Computed values

According to DFT (r2SCAN), an O atom (neighbours Ga at 1.85 Å (which has 4 O), Zn at 1.93 Å (3 O), Zn at 2.23 Å (4 O), In at 2.37 Å (5 O); 3.3 Å from the defect) at an O vacancy (charge +1; the missing O was bonded to 4 Zn; nearest metals Zn at 1.9 Å, Zn at 1.9 Å, Zn at 2.7 Å, Zn at 2.7 Å and Zn at 3.4 Å) in amorphous oxide with a metal composition of In:Ga:Zn = 1:1:4 (remark: a learned potential made the glass; it may ionize in a larger cell; this form is never the stable one in HSE06) has an integrated s spin density within the atom's PAW sphere of 0.004 electrons and a p component of the local spin magnetization in the PAW sphere of 0.040 electrons. At the DFT (r2SCAN) level, a Ga atom (neighbours O at 1.81, 1.86, 1.86 and 1.86 Å; nearest metal Ga at 2.78 Å; 4.67 Å from the defect) at an O vacancy (charge +1; the missing O was bonded to 3 Ga; nearest metals Ga at 1.7 Å, Ga at 2.5 Å, Ga at 2.6 Å, Ga at 3.6 Å and Ga at 3.6 Å) in amorphous Ga2O3 (remark: a learned potential made the glass; this form is never the stable one in HSE06) shows an integrated s spin density within the atom's PAW sphere of 0.003 electrons, a p component of the local spin magnetization in the PAW sphere of 0.002 electrons and a d contribution to the atomic spin moment inside the PAW sphere of 0.001 electrons. At the DFT (r2SCAN) level, an H atom (neighbours Ga at 1.56 Å (which has 2 O), Ga at 1.96 Å (4 O); nearest O at 2.30 and 2.50 Å) at an O vacancy holding one H (charge 0; as H on metal; the missing O was bonded to 1 Ga and 2 Zn; nearest metals Ga at 1.6 Å, Zn at 1.7 Å, Zn at 2.3 Å, Ga at 3.2 Å and Ga at 3.4 Å) in non-crystalline Ga-Zn oxide of metal composition Ga:Zn = 1:1 (remark: a learned potential made the glass; this form is never the stable one in HSE06) shows an integrated s spin density within the atom's PAW sphere of 0.041 electrons. According to DFT (r2SCAN), a Ga atom (neighbours O at 1.83, 1.84 and 1.89 Å; nearest metal Zn at 2.99 Å; 1.81 Å from the defect) with the most spin in its sphere at an O vacancy (charge +1; the missing O was bonded to 1 In, 2 Ga and 1 Zn; nearest metals Ga at 1.8 Å, Ga at 1.9 Å, In at 2.7 Å, Zn at 2.9 Å and Zn at 3.7 Å) in low-density a-InGaZnO4 (ρ = 5.24 g/cm³) (remark: a learned potential made the glass; this form is never the stable one in HSE06) has an integrated s spin density within the atom's PAW sphere of 0.094 electrons, a p component of the local spin magnetization in the PAW sphere of 0.105 electrons and a d contribution to the atomic spin moment inside the PAW sphere of 0.004 electrons.